DFT results

polar orthorhombic (Pca21) HfO₂ with Al on 6.25% of the cation sites and F on 3.12% of the anion sites, zero stress, single Hf₃₀Al₂O₆₂F₂ SQS cell, homogeneous polarization switching with polar and spacer layers interchanged
functional: HSE06 on r2SCAN+rVV10 geometries
remark: not checked against measurements; may be too low, as this method's own top may lie elsewhere
switching barrier Eb: 33.7 meV per formula unit

polar orthorhombic (Pca21) ZrO₂ with Gd on 6.25% of the cation sites and compensating vacancies on 1.56% of the O sites, (001) film under -3% biaxial strain, one quasirandom Zr₃₀Gd₂O₆₃ supercell, lowest of the unconstrained polarization-reversal paths found, 32 f.u. reversed
functional: PBEsol
remark: not checked against measurements; the path passes a structure below both polar states
switching barrier Eb: 21.1 meV per formula unit

polar orthorhombic (Pca21) HfO₂ with Mg on 6.25% of the cation sites and compensating vacancies on 3.12% of the O sites, 0 GPa, one Hf₃₀Mg₂O₆₂ quasirandom supercell, spatially uniform +P to −P switching, tetragonal pathway
functional: LDA
remark: not checked against measurements; the tetragonal structure is distorted
switching barrier Eb: 42.6 meV per formula unit
ΔE(reversed − initial), same dopant site occupancy: 3.5 meV per formula unit
Ps along c (ΔP/2): 48.9 μC/cm2

polar orthorhombic (Pca21) ZrO₂ with Y on 6.25% of the cation sites and compensating vacancies on 1.56% of the O sites, fully relaxed, one Zr₃₀Y₂O₆₃ SQS, uniform shift-across (SA) switching path through Pbcm, O passing through the cation planes
functional: r2SCAN+rVV10
remark: not checked against measurements
switching barrier Eb: 132.9 meV per formula unit
ΔE(reversed − initial), same dopant site occupancy: 2.5 meV per formula unit
Ps along c (ΔP/2): 66.6 μC/cm2

polar orthorhombic (Pca21) Hf₀.₅Zr₀.₅O₂ with Y on 6.25% of the cation sites and compensating vacancies on 1.56% of the O sites, (111) film under +2% biaxial strain, one quasirandom Hf₁₅Zr₁₅Y₂O₆₃ supercell, lowest of the unconstrained polarization-reversal paths found, 32 f.u. reversed
functional: PBEsol
remark: not checked against measurements
switching barrier Eb: 18.3 meV per formula unit

polar orthorhombic (Pca21) HfO2 with Ti on 6.25% of the cation sites, (111) film at -1% biaxial strain, one quasi-random Hf30Ti2O64 cell, uniform polarization reversal through the tetragonal structure
functional: r²SCAN
remark: not checked against measurements; the tetragonal structure is distorted
switching barrier Eb: 68.2 meV per formula unit
ΔE(reversed − initial), same dopant site occupancy: 0.1 meV per formula unit
Ps along c (ΔP/2): 54.1 μC/cm2

polar orthorhombic (Pca21) HfO2 with Yb on 12.5% of the cation sites and compensating vacancies on 3.12% of the O sites, stress-free, one quasi-random Hf28Yb4O62 cell, uniform polarization reversal with oxygen crossing the cation planes, through Pbcm
functional: r2SCAN+rVV10
remark: not checked against measurements
switching barrier Eb: 183.4 meV per formula unit
ΔE(reversed − initial), same dopant site occupancy: 18.4 meV per formula unit
Ps along c (ΔP/2): 70.0 μC/cm2

W-substituted orthorhombic Pca2_1 Hf₀.₅Zr₀.₅O₂ (W on 6.25% of cation sites) compensated by vacancies on 3.12% of cation sites, 0 GPa, one Zr₁₅Hf₁₄W₂O₆₄ quasirandom supercell, spatially uniform +P to −P switching, tetragonal pathway
functional: r²SCAN
remark: not checked against measurements; the tetragonal structure is distorted
switching barrier Eb: 46.6 meV per formula unit
ΔE(reversed − initial), same dopant site occupancy: 2.8 meV per formula unit
Ps along c (ΔP/2): 51.4 μC/cm2

polar Pca2₁ phase of ZrO₂ with 6.25 cat.% Sc and 6.25 cat.% Nb, σ = 0, Zr₂₈Sc₂Nb₂O₆₄ SQS (one configuration), lowest path found for P reversal of 32 f.u., no constraint on the path
functional: LDA
remark: not checked against measurements; its saddle is one of uniform reversal
switching barrier Eb: 37.0 meV per formula unit

polar orthorhombic (Pca21) Hf₀.₅Zr₀.₅O₂ with Ce on 6.25% of the cation sites, (001) film, +1% biaxial strain, Hf₁₅Zr₁₅Ce₂O₆₄ SQS cell, homogeneous polarization switching with polar and spacer layers interchanged
functional: PBEsol
remark: not checked against measurements; the band's highest image may be no saddle
switching barrier Eb: 50.8 meV per formula unit

GaN (wurtzite), Mg content 12.5% and Hf content 12.5% of cation sites, σ = 0, Ga₃₆Mg₆Hf₆N₄₈ SQS (one configuration), lowest path found for P reversal of 48 f.u., no constraint on the path
functional: PBEsol
remark: not checked against measurements
switching barrier Eb: 83.3 meV per formula unit

polar orthorhombic (Pca21) HfO2 with Al on 6.25% of the cation sites and compensating vacancies on 1.56% of the O sites, (111) film at +1% biaxial strain, one quasi-random Hf30Al2O63 cell, uniform polarization reversal through the tetragonal structure
functional: LDA
remark: not checked against measurements; the tetragonal structure is distorted
switching barrier Eb: 61.0 meV per formula unit
ΔE(reversed − initial), same dopant site occupancy: 40.6 meV per formula unit
Ps along c (ΔP/2): 46.6 μC/cm2

wurtzite-type Al₀.₇₅Sc₀.₂₅N with yttrium substituted on 8.33% of the cation sites, (0001) film under -2% biaxial strain, one quasirandom Al₃₂Sc₁₂Y₄N₄₈ supercell, lowest of the unconstrained polarization-reversal paths found, 48 f.u. reversed
functional: r2SCAN+rVV10
remark: not checked against measurements
switching barrier Eb: 69.0 meV per formula unit

polar orthorhombic (Pca21) HfO₂ with Gd on 3.12% of the cation sites and F on 1.56% of the anion sites, zero stress, single Hf₃₁GdO₆₃F SQS cell, homogeneous polarization switching with polar and spacer layers interchanged
functional: LDA
remark: not checked against measurements; another path to the same state is lower
switching barrier Eb: 136.2 meV per formula unit

polar orthorhombic (Pca21) HfO₂ with Ti on 3.12% of the cation sites, fully relaxed, one Hf₃₁TiO₆₄ SQS, uniform shift-across (SA) switching path through Pbcm, O passing through the cation planes
functional: HSE06 on r2SCAN+rVV10 geometries
remark: not checked against measurements
switching barrier Eb: 190.9 meV per formula unit

B-doped wurtzite AlN with B on 16.7% of cation sites, confined to alternate (0001) planes, Al₄₀B₈N₄₈ cell at zero stress, most favorable ferroelectric switching path found without constraints in 48 formula units
functional: r²SCAN
remark: not checked against measurements
switching barrier Eb: 72.9 meV per formula unit

polar orthorhombic (Pca21) Hf0.5Zr0.5O2 with La on 3.12% of the cation sites, Al on 3.12% of the cation sites and compensating vacancies on 1.56% of the O sites, stress-free, one quasi-random Hf15Zr15LaAlO63 cell, uniform polarization reversal with oxygen crossing the cation planes, through Pbcm
functional: LDA
remark: not checked against measurements
switching barrier Eb: 138.5 meV per formula unit
ΔE(reversed − initial), same dopant site occupancy: 3.8 meV per formula unit
Ps along c (ΔP/2): 67.5 μC/cm2

aluminum- and germanium-doped Pca2_1 Hf₀.₅Zr₀.₅O₂ with the two dopants on 12.5% and 6.25% of the cation sites respectively and 3.12% of the O sites vacant for charge compensation, zero stress, single Hf₁₃Zr₁₃Al₄Ge₂O₆₂ SQS cell, homogeneous polarization switching with polar and spacer layers interchanged
functional: HSE06 on r2SCAN+rVV10 geometries
remark: not checked against measurements; the polar phase is strongly distorted; the band's highest image may be no saddle; may be too low, as this method's own top may lie elsewhere; another path to the same state is lower
switching barrier Eb: 14.9 meV per formula unit

wurtzite-type GaN with lanthanum substituted on 33.3% of the cation sites, (0001) film under +1% biaxial strain, one quasirandom Ga₃₂La₁₆N₄₈ supercell, lowest of the unconstrained polarization-reversal paths found, 48 f.u. reversed
functional: PBEsol
remark: not checked against measurements; the path passes a structure below both polar states
switching barrier Eb: 23.0 meV per formula unit

wurtzite-type GaN with lanthanum substituted on 25% of the cation sites, σ = 0, Ga₃₆La₁₂N₄₈ SQS (one configuration), lowest path found for P reversal of 48 f.u., no constraint on the path
functional: r2SCAN+rVV10
remark: not checked against measurements
switching barrier Eb: 55.8 meV per formula unit

Zr-doped wurtzite GaN with Zr on 18.8% of cation sites and charge-compensating vacancies on 6.25% of cation sites, no applied stress, one quasirandom Ga₃₆Zr₉N₄₈ supercell, single-domain homogeneous reversal by way of the h-BN-type structure
functional: LDA
remark: not checked against measurements; includes an atom's hop to another site
switching barrier Eb: 286.4 meV per formula unit
ΔE(reversed − initial), same dopant site occupancy: 5.2 meV per formula unit
Ps along c (ΔP/2): 124.9 μC/cm2

polar orthorhombic (Pca21) HfO₂ with Mg on 3.12% of the cation sites and compensating vacancies on 1.56% of the O sites, (111) epitaxial film, biaxial strain of -3%, alloy modelled by one Hf₃₁MgO₆₃ SQS, spatially uniform switching via a tetragonal structure
functional: r²SCAN
remark: not checked against measurements
switching barrier Eb: 36.4 meV per formula unit
ΔE(reversed − initial), same dopant site occupancy: 13.5 meV per formula unit
Ps along c (ΔP/2): 52.5 μC/cm2

polar Pca2₁ phase of Hf₀.₅Zr₀.₅O₂ with 6.25 cat.% Sc and 6.25 cat.% Ta, fully relaxed, one Hf₁₄Zr₁₄Sc₂Ta₂O₆₄ SQS, uniform shift-across (SA) switching path through Pbcm, O passing through the cation planes
functional: PBEsol
remark: not checked against measurements
switching barrier Eb: 147.4 meV per formula unit
ΔE(reversed − initial), same dopant site occupancy: 0.7 meV per formula unit
Ps along c (ΔP/2): 67.3 μC/cm2

polar orthorhombic (Pca21) ZrO2 with Pb on 6.25% of the cation sites and compensating vacancies on 3.12% of the O sites, stress-free, one quasi-random Zr30Pb2O62 cell, lowest unconstrained path found for polarization reversal in 32 formula units
functional: HSE06 on r2SCAN+rVV10 geometries
remark: not checked against measurements
switching barrier Eb: 39.4 meV per formula unit

polar orthorhombic (Pca21) ZrO₂ with In on 6.25% of the cation sites and compensating vacancies on 1.56% of the O sites, σ = 0, Zr₃₀In₂O₆₃ SQS (one configuration), lowest path found for P reversal of 32 f.u., no constraint on the path
functional: r²SCAN
remark: not checked against measurements
switching barrier Eb: 29.3 meV per formula unit

wurtzite-type Al₀.₇₅Sc₀.₂₅N with gadolinium substituted on 16.7% of the cation sites, no applied stress, one quasirandom Al₂₈Sc₁₂Gd₈N₄₈ supercell, single-domain homogeneous reversal by way of the h-BN-type structure
functional: r²SCAN
remark: not checked against measurements
switching barrier Eb: 151.1 meV per formula unit
ΔE(reversed − initial), same dopant site occupancy: -3.2 meV per formula unit

wurtzite-type Al₀.₇₅Sc₀.₂₅N with lutetium substituted on 8.33% of the cation sites, no applied stress, one quasirandom Al₃₂Sc₁₂Lu₄N₄₈ supercell, single-domain homogeneous reversal by way of the h-BN-type structure
functional: LDA
remark: not checked against measurements
switching barrier Eb: 71.9 meV per formula unit
ΔE(reversed − initial), same dopant site occupancy: 11.7 meV per formula unit
Ps along c (ΔP/2): 108.6 μC/cm2

polar orthorhombic (Pca21) HfO2 with Y on 12.5% of the cation sites and F on 6.25% of the anion sites, stress-free, one quasi-random Hf28Y4O60F4 cell, lowest unconstrained path found for polarization reversal in 32 formula units
functional: LDA
remark: not checked against measurements
switching barrier Eb: 58.1 meV per formula unit

polar orthorhombic (Pca21) HfO₂ with La on 6.25% of the cation sites and compensating vacancies on 1.56% of the O sites, zero stress, single Hf₃₀La₂O₆₃ SQS cell, homogeneous polarization switching with polar and spacer layers interchanged
functional: PBEsol
remark: not checked against measurements; another path to the same state is lower
switching barrier Eb: 79.2 meV per formula unit

ferroelectric HfO₂ (space group Pca2_1) with yttrium on 12.5% of the cation sites filling contiguous a-normal cation layers in succession and compensated by vacancies on 3.12% of the oxygen sites, Hf₂₈Y₄O₆₂ cell at zero stress, most favorable ferroelectric switching path found without constraints in 32 formula units
functional: HSE06 on r2SCAN+rVV10 geometries
remark: not checked against measurements
switching barrier Eb: 42.4 meV per formula unit

wurtzite Al0.67Sc0.33N with La on 8.33% of the cation sites, (0001) film at -2% biaxial strain, one quasi-random Al28Sc16La4N48 cell, uniform polarization reversal through the layered hexagonal structure
functional: HSE06 on r2SCAN+rVV10 geometries
remark: not checked against measurements
switching barrier Eb: 432.7 meV per formula unit

wurtzite Al0.67Sc0.33N with Lu on 12.5% of the cation sites, stress-free, one quasi-random Al26Sc16Lu6N48 cell, uniform polarization reversal through the layered hexagonal structure
functional: HSE06 on r2SCAN+rVV10 geometries
remark: not checked against measurements
switching barrier Eb: 72.9 meV per formula unit